DFT results

We ran r²SCAN on monoclinic Sr3CaMg in C2/m, No. 12 and found that its mean atomic volume is 46.1 Å³ per atom.
We ran r²SCAN+rVV10 on rhombohedral Na3Y3ThTe8 in R-3m, No. 166 and found that its mean atomic volume is 33.3 Å³ per atom.
We ran r²SCAN+U on Y2MnGe4O12 in Cmme and found that its mean atomic volume is 12.9 Å³ per atom.
When monoclinic C14H10N2OS in Pc, No. 7 is calculated with r²SCAN+rVV10, the mean atomic volume is 10.1 Å³ per atom.
We ran r²SCAN on tetragonal LaIrCuGa2 in P4/nmm, No. 129 and found that its mean atomic volume is 18.5 Å³ per atom.
When orthorhombic V5Zn in Cmmm, No. 65 is calculated with r²SCAN, the mean atomic volume is 13.7 Å³ per atom.
When orthorhombic BaPd2Ge in Cmcm, No. 63 is calculated with r²SCAN, the mean atomic volume is 23.5 Å³ per atom.
When Ca8RhAg2 in C2/m is calculated with r²SCAN, the mean atomic volume is 30.6 Å³ per atom.